A surface Si atom (bonded to 3 Si, and to O of the adsorbate; 0.4 Å below the adsorbate-free surface's top heavy atom) beside intact adsorbed Cr(CO)6 on Si(100)-p(2×2) (clean, buckled dimers) (areal coverage of 0.85 per square nanometer) was studied in r2SCAN+rVV10, where its shortest Si–Si bond length equals 2.35 angstrom, its longest Si–Si bond length equals 2.40 angstrom and its Si–O bond length to the adsorbate equals 1.95 angstrom.
Within r2SCAN+rVV10, a surface Si atom (bonded to 2 Si and 4 Ti, and to C of the adsorbate; 0.1 Å above the adsorbate-free surface's top heavy atom; one of 2 alike) beside intact adsorbed hexafluorobutadiene on clean C54-TiSi2(001) (areal coverage of 0.64 per square nanometer) (remark: the thin slab distorts; the surface is metastable, as it has a lower form; at best metastable, as a reacted form is lower) is found to have a shortest Si–Si bond length of 2.54 angstrom, a longest Si–Si bond length of 2.58 angstrom, a min. Si-Ti bond distance of 2.61 angstrom, a largest bonded Si–Ti distance of 2.98 angstrom and a Si–C bond length to the adsorbate of 1.99 angstrom.
A surface Si atom (bonded to 2 Si, and to O of the adsorbate; 0.6 Å below the adsorbate-free surface's top heavy atom) beside reacted MoO2Cl2 (split into ClMoO2 (on Ge and Si) and Cl (on Si)) on p(2×2) asymmetric-dimer phase of clean Si0.5Ge0.5(100) (areal coverage of 0.82 per square nanometer) was studied in r2SCAN+rVV10 (remark: one random arrangement of the alloy; other products may be lower), where its shortest Si–Si bond length equals 2.35 angstrom, its longest Si–Si bond length equals 2.37 angstrom and its Si–O bond length to the adsorbate equals 1.68 angstrom.